First-principles data

At the r²SCAN level, Nb3Bi7O18 in P1, no. 1 shows a number of electrons in occupied 6s states per Bi atom of 1.8, a band center ε_6s − E_VBM of occupied Bi states of -8.17 eV, a number of electrons in occupied 6p states per Bi atom of 1.3, a band center ε_6p − E_VBM of occupied Bi states of -3.70 eV, a number of electrons in occupied 4d states per Nb atom of 2.5 and a band center ε_4d − E_VBM of occupied Nb states of -4.10 eV.